First-principles data

In$_6$GaBi$_2$, (001)-oriented film, ~8 Å thick, indexed on the ordered crystal's axes, outermost In replaced by Mg by DFT-HSE06 -> vacuum work function 3.56 eV
BaAu$_2$O$_2$ in I4$_1$/amd, neutral barium vacancy defect, 30-atom simulation cell, with respect to the elemental phases by DFT-r2SCAN -> formation enthalpy 6.46 eV
TiMo$_3$ (0 1 0) in Cmmm, thickness t = 4.5 Å by DFT-HSE06 (remark: doubtful) -> density of states within about 0.2 eV of the Fermi energy 0.838 states/eV per atom
Zr2TaGe2 in P4/mbm by DFT-r2SCAN -> lattice parameter a 6.969 Å, lattice parameter c 3.781 Å, ρ$_{calc}$ 9.200 g/cc, average nearest-neighbor distance 2.657 Å, minimum distance between any two atoms 2.570 Å
MgLaPd$_4$In$_2$ (11$\bar{2}$0) in R$\bar{3}$m, thickness t = 4.5 Å by DFT (LDA) -> density of states within about 0.2 eV of the Fermi energy 0.476 states/eV per atom
Sc$_6$Te$_3$SeS$_2$ in C2/m, chlorine incorporated on the sulfur sublattice, doped with 16.7% chlorine by DFT-HSE06 -> density of states within about 0.4 eV of the Fermi energy 0.236 states/eV per atom
triclinic ordered Y4Te0.5Se0.5S4 in P-1 by BEEF-vdW -> density of states within about 0.4 eV of the Fermi energy 0.379 states/eV per atom
SrPd6In6 in C2/m, neutral Pd interstitial, 26-atom cell by vdW-DF2 -> density of states within about 0.4 eV of the Fermi energy 0.449 states/eV per atom
Na$_2$CdBr$_3$Cl in Amm2 by DFT-HSE06 -> calculated bandgap 4.31 eV
MgPt$_8$ (1 1 0) in I4/mmm, thickness t = 17.6 Å by EAM (force field) -> surface energy γ 2.59 J m⁻²
Bi3InS6 in Cm, Zn substituting for Bi (site 3 of 3), 1 in 9 by DD-RSH-CAM (remark: doubtful) -> max. atomic spin moment m$_s$ 0.096 μ_B
CsH in P63/mmc by DFT (LDA) -> calculated bandgap 1.53 eV [experiment: CsH (Fm-3m): band gap 4.4 eV (at zero pressure)]